First-principles data

PBEsol gives Ru incorporated on the Fe sublattice (Ru_Fe) (site 1 of 3) in Fe3PdTi4 (space group P4/mmm, tetragonal) (sublattice concentration 1/12) a substitution energy of -0.56 eV.

r²SCAN gives Cd incorporated on the Si sublattice (Cd_Si) (site 2 of 2) in alpha-N4Si3 (sublattice concentration 1/12) a substitution energy of 8.56 eV.

HSE06 gives Zr incorporated on the Ta sublattice (Zr_Ta) (site 3 of 4) in AlC2Ta2W (space group P3m1, trigonal) (sublattice concentration 1/16) (remark: doubtful: it includes the strain energy of another functional's geometry) a substitution energy of -0.77 eV.

r²SCAN+rVV10 gives Pd substituting for Mn (next to 6 Al and 6 Mn) in γ2-Mn5Al8 (space group R3m) (1 in 10) a substitution energy of -0.92 eV.